Calculated properties

Formula; Symmetry; System; Theory; Result
orthorhombic W3MoSe6Te2; Pmm2; -; rev-vdW-DF2; E_f -0.45 eV per atom
monoclinic GaAlN2; Cm; -2.4% biaxial strain in the (001) plane; HSE06@PBE; theoretical minimum direct energy gap 4.455 eV